Computed values

interstitial Ga atom in the vicinity of the a-HfO₂/a-In₃GaZn₂O₈ interface, 0.1 Å into the amorphous HfO2 from interface 2, bonded to 5 O at charge +3; DFT-r2SCAN (remark: one site in one model; shallow levels aren't counted; includes a wider rearrangement of the stack); charge state stable throughout the band gap of amorphous In₃GaZn₂O₈ 3 e
HfO2 (space group Pca21), Al on Hf's site, net spin 2 μB at charge +1 and 1 μB at charge 0; HISS (remark: the same atoms are lower as another defect; such values missed their lab check); luminescence band width at 0 K for capture of an electron by the defect with charge +1 0.57 eV
amorphous In-Ga-Zn-O (In:Ga:Zn = 1:1:2), O atom (neighbours Zn at 1.90 Å (which has 4 O), Zn at 1.94 Å (4 O), Zn at 2.06 Å (4 O), In at 2.28 Å (4 O); 3.19 Å from the defect) at an O vacancy with one H 4.7 Å away (charge 0; as H on metal; the missing O was bonded to 1 In and 2 Zn; the metals nearest to the vacant site are In at 1.6 Å, Zn at 2.2 Å, Zn at 2.4 Å, Zn at 3.1 Å and Ga at 3.4 Å); DFT-r2SCAN (remark: a learned potential made the glass; it may ionize in a larger cell; this form is never the stable one in HSE06); l = 0 component of the spin population in the atom's PAW augmentation sphere 0.007 electrons; l = 1 projected spin population in the atom's PAW augmentation sphere 0.078 electrons
amorphous indium-gallium oxide (2:1 In:Ga), O atom (bonded to 2 In and 1 Ga at 1.82 to 2.17 Å), pristine, quenched model 3; HSE06 on r2SCAN geometries (remark: such values missed their lab check; a learned potential made the glass); ¹⁷O quadrupole coupling constant (C_Q) 4.80 MHz
cubic Y₂O₃ (space group Ia3̄), Zr atom occupying an Y lattice site adjacent to an Al atom occupying an Y lattice site, charge +1, C1 symmetry, local vibrational mode: the highest of 2 found about its light atoms, mainly a stretch of O-Al; PBEsol at r2SCAN's lattice (remark: its lab check passed, but had no case like this; the structure may be metastable in r2SCAN); harm. freq. 646 cm-1
gas-phase reaction Mo(CO)5 + Si(OH)3(Si(OH)3) → Mo(Si(OH)3)2(CO)5, second reactant: a molecular model of an oxygen vacancy, which is an Si-Si bond; surface modeled: silica; ωB97M-V//ωB97X-D3(BJ) (remark: not checked against measurements); enthalpy of reaction at 298 K -109.6 kJ/mol; reaction free energy ΔG at 100 °C and 1 bar -28.2 kJ/mol; reaction free energy ΔG at 200 °C and 1 bar -6.6 kJ/mol; reaction free energy ΔG at 300 °C and 1 bar 14.9 kJ/mol; reaction free energy ΔG at 400 °C and 1 bar 36.1 kJ/mol
clean Nb(110), etch step NF3(g) → 3 F (each on 3 Nb) + N (on 3 Nb) (NF3 breaking its N-F bond), 1.23 nm² surface cell; r2SCAN+rVV10 (remark: not checked against measurements); energy of adsorption before the reaction step (negative if bound) -0.34 eV; reaction energy from the separated reactants to the product -15.52 eV
hafnon (HfSiO₄), La atom occupying a Hf lattice site adjacent to a La atom occupying a Hf lattice site, charge 0, spin 1, about C1 symmetry, nucleus: La with 8 O at 2.27 to 2.52 Å, part of the defect, 6.05 Å from the atom with the most spin; DD-PBE0 on HSE06 geometries (remark: the defect's images may have set the spin's place; the isotropic part lacks core polarization); isotropic hyperfine constant a_iso of ¹³⁹La -25.2 MHz; anisotropic ¹³⁹La hyperfine coupling constant b (A∥ = a + 2b) 30.0 MHz
amorphous As2Se3, one NH3 molecule; transition-state theory on PBE0-D3(BJ) on r2SCAN+rVV10 geometries (remark: not checked against measurements; a learned potential made the glass; uncertain by an order of magnitude or more; a real film may be far more permeable; in some cells one of the path's saddles is unconfirmed, so the barrier may be too low, or a lower path may be missing); log10 P (P in mol m⁻¹ s⁻¹ Pa⁻¹, dilute gas, 200 °C, median of 5 cells) -19.2; log10 P (P in mol m⁻¹ s⁻¹ Pa⁻¹, dilute gas, 400 °C, median of 5 cells) -18.1
gaseous ZrCl2I2; ωB97X-D3(BJ); dipole moment 0.53 D
bilayer of GaSe-type Ga2SeTe (Se-Ga-Ga-Te from the bottom) on ZrSe2 midway between AbC AccA and AbC BaaB stacking, stacking notation starts at the bottom, capitals mark anions, common in-plane lattice imposed on the layers; HSE06-D3(BJ) on r2SCAN+rVV10 geometries (remark: not checked against measurements; sensitive to the layer spacing, which this method didn't relax); energy relative to AbC AccA stacking 30.17 meV per unit cell
m-ZrO₂, Si atom occupying a Zr lattice site adjacent to a Hf atom occupying a Zr lattice site, charge -1, C1 symmetry, local vibrational mode: the 2nd highest of 2, mainly a stretch of O-Si; DFT-r2SCAN (remark: its lab check passed, but had no case like this; may lie within the host's longitudinal optical band); harm. freq. 852 cm-1; ω_harm (defect ²⁸Si → ³⁰Si) 846 cm-1; harmonic frequency ω with an O atom 1.66 Å away from the defect's Si labeled as ¹⁸O instead of ¹⁶O 821 cm-1
Al(CH₃)₂Cl(ads) → Al(CH₃)₂(ads) + Cl(ads) over Cl-precovered (6.6 per nm²) Al/Co-terminated CoAl(110), surface cell area 0.91 nm²; RPBE//rev-vdW-DF2 (remark: the program warned about an electronic state; the layer rearranges into a higher form than its reference, and a lower one may exist; any barrier to entering the layer is left out; no saddle, and the path may rise further); barrier along the proposed path, relative to the gas-phase reactant 1.69 eV
SiH₂I₂* → SiHI₂* + H* on the Si-terminated tetragonal MoSi₂(112) surface with 4.0 N(CH₃)₂/nm² preadsorbed, surface cell area 1.24 nm²; harmonic transition-state theory on rev-vdW-DF2 (remark: this method missed its lab check on clean surfaces' barriers; the surface itself rearranges); log10 of the backward rate constant in site⁻¹ s⁻¹ at 300 °C and unit coverages 4.0
monoclinic HfO₂(010) sandwiched between Pt(111) electrodes, Hf atom (bonded to 7 O at 2.03 to 2.57 Å; bonded to the added O; 2.9 Å into the monoclinic HfO2(010) from the electrode's outer plane) at interstitial O (1.9 Å into the monoclinic HfO2(010) from the electrode's outer plane) in a stack; r2SCAN ΔSCF (remark: atoms' shifts narrowly missed their lab check; one small model of the interface; the oxide's binding energies are probably too high); Hf 4f XPS binding energy difference (solid vs. Fermi level minus gas-phase HfF₄ vs. vacuum level) -9.38 eV
SiH3(NMe2) adsorbed on Si(111), with one F on each top Si atom, non-dissociative adsorption, θ = 0.87 nm⁻²; rev-vdW-DF2//r2SCAN+rVV10 (remark: not checked against measurements; an idealized termination); adsorption energy (negative if bound) -0.37 eV